DFT results

monoclinic Sr$_5$Ca$_2$ intermetallic (#12) was studied in r²SCAN, where its DOS near E$_F$ (about ±0.2 eV) equals 1.247 states/eV per atom.

A (111) film of EuPd3 (about 7 Å thick) was studied in r²SCAN, where its DOS near E$_F$ (about ±0.2 eV) equals 1.856 states/eV per atom, its spin polarization near E$_F$ equals 73.58 % and its largest local spin magnetic moment μ$_{spin}$ equals 6.716 μB.